- rhombohedral Co1 Fe7 (R-3m): GGA-PBEsol net spin moment 2.20 μB per atom
- tetragonal Cu1 Mn1 Rb1 Te2 (I-4m2), uniaxial strain ∥ [001]: -1.2%: mBJ net spin moment 1.00 μB per atom
- trigonal Mn4 S3 Se1 (P3m1): GGA-PBEsol net spin moment 2.45 μB per atom
- monoclinic Ge1 Mn1 Se4 (P2/m), alternating spin-up and spin-down (100) planes: r2SCAN+rVV10 net spin moment 0.00 μB per atom
- tetragonal Ga1 Mn2 Ru1 (P4/mmm): PBEsol+SOC net spin moment 0.00 μB per atom [observed: Ga1 Mn2 Ru1 (C1b, F-43m): saturation moment per atom 0.1 μB (cubic film)]
- hexagonal Fe6 Ge6 U1 (P6/mmm): HSE12 net spin moment 1.34 μB per atom
- monoclinic Fe1 La1 O6 Pb1 Sn1 (Pc): HSE (remark: not the ground state) net spin moment 0.50 μB per atom
- rhombohedral Mn1 Nb1 O3 (R-3): EV93 net spin moment 0.80 μB per atom
- tetragonal Ca2 Cr1 I1 O3 (P4/nmm): PBEsol+SOC net spin moment 0.43 μB per atom
- monoclinic Ga9 Mn3 Y1 (C2/m), uniaxial strain ∥ [001]: -1.5%: GGA-PBEsol net spin moment 0.36 μB per atom
- L12 TiCo3 (Pm-3m), uniaxial strain ∥ [111]: +2.4%: LDA net spin moment 0.06 μB per atom
- Mn2Cr3AlS8 (R-3m): r²SCAN net spin moment 0.07 μB per atom
- tetragonal Fe1 Ni3 Pd1 Ti3 (P4mm): GGA-PBEsol net spin moment 0.43 μB per atom
- rhombohedral B2 Co1 Ga1 O6 (R-3), FM spin arrangement: r²SCAN net spin moment 0.40 μB per atom
- trigonal Ag1 Co4 Ir1 (P3m1): PBEsol+SOC net spin moment 1.14 μB per atom
- Ni8Ga (I4/mmm): HSE (remark: doubtful: the cell isn't fully relaxed) net spin moment 0.63 μB per atom
- cubic Ni7 Sn1 (Fm-3m): r²SCAN net spin moment 0.46 μB per atom
- tetragonal Mn1 Nd2 O4 (I4/mmm), in the Nd2CuO4 lattice: r²SCAN (remark: doubtful: a control may not isolate what it is meant to, or may not be quite as described) net spin moment 1.56 μB per atom
- trigonal Co2 Ga2 Se5 (P-3m1), under an applied pressure of 4.5 GPa: HISS net spin moment 0.22 μB per atom
- tetragonal Cs2 F5 Fe1 (P4/mmm): LDA net spin moment 0.00 μB per atom
- CrMn2Ni (Fm-3m): PBEsol+SOC (remark: doubtful) net spin moment 1.15 μB per atom
- monoclinic Cr1 P1 Te3 (C2/m): rev-vdW-DF2 net spin moment 0.55 μB per atom
- tetragonal Fe1 Mn1 (P4/nmm): BEEF-vdW net spin moment 1.59 μB per atom
- tetragonal Al5 Fe4 Ir1 (P4/mmm), (001) plane strained biaxially by -1.6%: PBEsol+SOC net spin moment 0.25 μB per atom
- Ti3Co5Al2 (P4/mmm), -1.2% biaxial strain in the (001) plane: WC (remark: doubtful) net spin moment 0.15 μB per atom
- trigonal F6 Mo1 Rb2 (P-3m1): GGA-PBEsol net spin moment 0.22 μB per atom
- Ti4CrN4 (I4/m): r2SCAN+rVV10 net spin moment 0.14 μB per atom
- RuFe2AlC (P4/mmm): PBEsol+SOC net spin moment 0.57 μB per atom
- monoclinic C4 Cr1 Nb2 Ta1 (C2/m): MS1 net spin moment 0.23 μB per atom
- K2VCl3F (Immm), spins alternating (110) planes: HSE12s net spin moment 0.00 μB per atom
- orthorhombic O4 Ti1 V1 (Pmn21), in the VWO4 lattice: TM net spin moment 0.17 μB per atom
- rhombohedral K1 O2 Sm1 (R-3m), +2.25% strain along [11-20], no Poisson relaxation: r²SCAN net spin moment 1.25 μB per atom